DFT results

r2SCAN predicts that Th₂P₂Te (Pnma, no. 62) has a density of 8.06 g/cm³, a cohesive energy of 5.69 eV/atom and a states at Fermi level of 0.042 per eV per atom.
r2SCAN gives Rb₂Zn₃Sn₂S₈ (C2, no. 5) a density of 3.94 g/cm³, an energy above competing phases of 51 meV/atom and a cohesive energy of 3.30 eV/atom.
LDA predicts that Pt (P6₃/mmc, no. 194) has a density of 21.89 g/cm³, an energy above competing phases of 33 meV/atom and a states at Fermi level of 1.83 per eV per atom. In the lab, Pt (cubic, Fm-3m) shows a density of 21450 kg/m³, or 21.45 g/cm³ (293 K).
r2SCAN predicts that Pt₃PbSn₅ (C2/c, no. 15) has a density of 11.03 g/cm³, an energy above competing phases of 38 meV/atom, a cohesive energy of 4.41 eV/atom and a states at Fermi level of 0.31 per eV per atom.
r2SCAN predicts that V₅W₄S (Cmcm, no. 63) has a density of 11.92 g/cm³, a cohesive energy of 6.11 eV/atom and a states at Fermi level of 0.603 per eV per atom.
r²SCAN+U+rVV10 predicts that PdV₂O₆ (P1̄, no. 2) has a density of 5.03 g/cm³ and an energy above competing phases of 10 meV/atom.
r2SCAN gives MnN (P4/mmm, no. 123) a density of 5.67 g/cm³, an energy above competing phases of 94 meV/atom, a cohesive energy of 4.50 eV/atom and a states at Fermi level of 0.31 per eV per atom.
r2SCAN gives YFe₂Co₅B₂ (Cmmm, no. 65) a density of 7.61 g/cm³, an energy above competing phases of 110 meV/atom, a cohesive energy of 5.19 eV/atom and a states at Fermi level of 0.24 per eV per atom.
r²SCAN+rVV10 predicts that Zr4Ti2SnTcSe16 (C2/m) has a density of 5.48 g/cm³, an energy above competing phases of 70 meV/atom and a cohesive energy of 4.78 eV/atom.
r²SCAN+rVV10 predicts that BaRuSn (P4/nmm, no. 129) has a density of 6.96 g/cm³, an energy above competing phases of 206 meV/atom, a cohesive energy of 4.50 eV/atom and a states at Fermi level of 0.27 per eV per atom.
r2SCAN gives Ti5Au4C4 (R-3m) a density of 10.48 g/cm³, an energy above competing phases of 1 meV/atom, a cohesive energy of 5.92 eV/atom and a states at Fermi level of 0.24 per eV per atom.
r2SCAN gives Hf₃Zr₂Hg₂C₂N₂ (R3̄m, no. 166) a density of 11.86 g/cm³, an energy above competing phases of 20 meV/atom, a cohesive energy of 6.31 eV/atom and a states at Fermi level of 0.20 per eV per atom.
r2SCAN gives Fe3Rh2Ga (P4/mmm) a density of 9.54 g/cm³, an energy above competing phases of -4 meV/atom, a cohesive energy of 4.99 eV/atom and a states at Fermi level of 0.33 per eV per atom.
r²SCAN+rVV10 predicts that Cs₂Pd₄Al₃Ge₂ (P3̄m1, no. 164) has a density of 5.60 g/cm³, an energy above competing phases of 94 meV/atom, a cohesive energy of 4.11 eV/atom and a states at Fermi level of 0.27 per eV per atom.
r2SCAN predicts that Cs₂CaSiO₄ (I4̄, no. 82) has a density of 4.23 g/cm³, an energy above competing phases of 44 meV/atom and a cohesive energy of 5.10 eV/atom.
r²SCAN+rVV10 gives Sc₄Zr₉S₂₄ (P3̄m1, no. 164) a density of 3.51 g/cm³, an energy above competing phases of 32 meV/atom and a cohesive energy of 5.78 eV/atom.
r2SCAN gives YCoSi (P4/nmm, no. 129) a density of 5.62 g/cm³, an energy above competing phases of -26 meV/atom, a cohesive energy of 5.20 eV/atom and a states at Fermi level of 0.46 per eV per atom.
r2SCAN gives WPt₃ (C2/m, no. 12) a density of 20.99 g/cm³, an energy above competing phases of 18 meV/atom, a cohesive energy of 6.54 eV/atom and a states at Fermi level of 0.62 per eV per atom.
r2SCAN gives Be₂(BO₃)F (R3̄c, no. 167) a density of 2.24 g/cm³, an energy above competing phases of -54 meV/atom and a cohesive energy of 6.32 eV/atom.
r2SCAN gives UCo15Ga16 (Fm-3m) a density of 9.36 g/cm³, an energy above competing phases of 112 meV/atom, a cohesive energy of 3.91 eV/atom and a states at Fermi level of 0.31 per eV per atom.
r2SCAN gives CaGeB₂O₆ (C2/c, no. 15) a density of 4.41 g/cm³, an energy above competing phases of 102 meV/atom and a cohesive energy of 6.04 eV/atom.
r2SCAN predicts that Cu₅Hg₂BeGe₂Te₁₀ (C2, no. 5) has a density of 6.46 g/cm³, an energy above competing phases of 19 meV/atom, a cohesive energy of 2.89 eV/atom and a states at Fermi level of 0.26 per eV per atom.
r²SCAN+rVV10 gives NaCu₂ScSi₂Se₆ (C2, no. 5) a density of 4.24 g/cm³, an energy above competing phases of 56 meV/atom and a cohesive energy of 4.10 eV/atom.
r2SCAN gives ZrNbC2 (Fd-3m) a density of 7.16 g/cm³, an energy above competing phases of -4 meV/atom, a cohesive energy of 7.68 eV/atom and a states at Fermi level of 0.30 per eV per atom.
r²SCAN+rVV10 gives HgBe₂Te₃ (Cc, no. 9) a density of 6.44 g/cm³, an energy above competing phases of 25 meV/atom and a cohesive energy of 3.01 eV/atom.
r2SCAN predicts that Ti₂ReNi₂Ga (P3̄m1, no. 164) has a density of 9.69 g/cm³, an energy above competing phases of 39 meV/atom, a cohesive energy of 5.33 eV/atom and a states at Fermi level of 0.75 per eV per atom.
r²SCAN+rVV10 gives Dy₆HgSi₂ (Immm, no. 71) a density of 8.95 g/cm³, an energy above competing phases of 23 meV/atom and a states at Fermi level of 0.73 per eV per atom.
r2SCAN gives CaAl3 (P21/m) (no spin) a density of 2.30 g/cm³, a cohesive energy of 3.47 eV/atom and a states at Fermi level of 0.206 per eV per atom.
r²SCAN+rVV10 gives Rb₂Ba₂Te₃ (P2₁3, no. 198) a density of 4.79 g/cm³ and a cohesive energy of 3.64 eV/atom.
r²SCAN+rVV10 gives ReTe₃ (Im3̄, no. 204) a density of 8.83 g/cm³, an energy above competing phases of 233 meV/atom, a cohesive energy of 3.80 eV/atom and a states at Fermi level of 0.71 per eV per atom.
r2SCAN gives Nd₂Cu₂O₅ (Pbam, no. 55) a density of 7.66 g/cm³ and an energy above competing phases of 31 meV/atom.
r2SCAN predicts that Ba₁₅GdMgSc₁₅O₄₀ (P1, no. 1) has a density of 5.30 g/cm³, an energy above competing phases of 40 meV/atom and a cohesive energy of 6.32 eV/atom.